{"formula": "YMg₂Cr₃S₈", "sg": "No. 166", "xc": "r2SCAN", "remark": "without scattering by spins", "lattice thermal conductivity along the a axis at 300 K from the Boltzmann transport equation with r2SCAN [W m⁻¹ K⁻¹]": 11.24, "κph(300 K) parallel to b from the Peierls–Boltzmann equation at the r²SCAN level [W m⁻¹ K⁻¹]": 11.24, "lattice thermal conductivity along [001] at 300 K obtained by solving the BTE with r2SCAN force constants [W m⁻¹ K⁻¹]": 12.29, "κL (avg., isotopically pure, 300 K, r2SCAN-BTE) [W m⁻¹ K⁻¹]": 11.73, "lattice contribution to the thermal conductivity at 300 K, maximized over direction (Boltzmann equation, r2SCAN functional) [W m⁻¹ K⁻¹]": 12.29}
{"formula": "zinc blende cadmium(II) telluride", "sg": "No. 216", "xc": "r²SCAN+rVV10", "lattice thermal conductivity along the a axis at 300 K from the Boltzmann transport equation with r2SCAN [W m⁻¹ K⁻¹]": 5.52, "κph(300 K) parallel to b from the Peierls–Boltzmann equation at the r²SCAN level [W m⁻¹ K⁻¹]": 5.52, "lattice thermal conductivity along [001] at 300 K obtained by solving the BTE with r2SCAN force constants [W m⁻¹ K⁻¹]": 5.52, "phonon mean free path at which the normalized cumulative κL reaches 0.5 (BTE with r2SCAN, T = 300 K) [nm]": 159.0, "κL (avg., isotopically pure, 300 K, r2SCAN-BTE) [W m⁻¹ K⁻¹]": 5.66, "4-phonon to total scattering rate ratio for heat-carrying modes (phonon BTE, r2SCAN, 300 K) [%]": 35.6, "lab value": "thermal conductivity = 6.3 W/(m K), thermal conductivity = 6.3 W/(m K) (cubic, 300 K)"}
{"formula": "foordite tin niobate", "xc": "Boltzmann equation in r²SCAN", "off-diagonal share of the lattice thermal conductivity at 300 K from r2SCAN Boltzmann transport [%]": 24.00, "ratio of maximum to minimum directional lattice thermal conductivity at 300 K from the Boltzmann transport equation with the r2SCAN functional": 1.71, "r2SCAN BTE phonon thermal conductivity κph in the direction of poorest heat conduction at 300 K [W m⁻¹ K⁻¹]": 1.86, "average phonon linewidth-to-frequency ratio at 300 K from the Boltzmann transport equation with r2SCAN [%]": 4.00, "avg. lattice thermal conductivity (LTC) at 300 K with the r2SCAN meta-GGA [W m⁻¹ K⁻¹]": 2.5}
{"formula": "IrBi₃", "sg": "No. 62", "xc": "r²SCAN, with independent particles", "imaginary part of the film's refractive index at 193 nm": 2.06, "film refractive index at 193 nm": 1.12, "thickness giving an optical density (OD) of 3 at a wavelength of 193 nm [nm]": 54}
{"formula": "Ca₃Si₉B₃₆C", "sg": "No. 160", "xc": "r2SCAN", "shear modulus of elasticity [GPa]": 156, "elastic modulus [GPa]": 357}
{"formula": "Cu₂ZrSe₃", "sg": "No. 12", "xc": "HSE06", "theoretical E_gap [eV]": 1.00}
{"formula": "Rh3CdB", "sg": "Pm-3m", "xc": "r2SCAN", "mass density [g cm⁻³]": 10.35, "decomposition energy ΔEd (compound minus competing phases) [meV/atom]": 57, "cohesive energy per atom [eV per atom]": 4.95, "density of states at the Fermi level [per eV per atom]": 0.82}
{"formula": "Ag2ZnSiO4", "sg": "Pc", "xc": "HSE06", "high-frequency dielectric constant ε∞": 3.57, "lowest optical phonon frequency at Γ [cm^-1]": 46, "wavenumber of the highest vibrational mode at the Brillouin zone center with TO–LO splitting [cm^-1]": 961}
{"formula": "Cd₂ZnSe₂S", "sg": "No. 44", "xc": "r2SCAN", "ΔHf [eV per atom]": -0.80}
{"formula": "Ca₅Nb₄O₁₅", "sg": "No. 165", "xc": "r2SCAN", "phonon mean free path at which the normalized cumulative κL reaches 0.5 (BTE with r2SCAN, T = 300 K) [nm]": 11.7, "4-phonon to total scattering rate ratio for heat-carrying modes (phonon BTE, r2SCAN, 300 K) [%]": 16.6}
{"formula": "Ti2CSe", "sg": "P63/mmc", "xc": "r2SCAN", "ρph(300 K) along the best-conducting direction (r2SCAN, SOC-corrected where applicable) [μΩ cm]": 20.48}
{"formula": "NbSeSCl₂", "sg": "No. 12", "case": "carriers: electrons", "xc": "HSE06 with spin-orbit coupling where it matters, over all directions", "electron effective mass [m₀]": 0.83}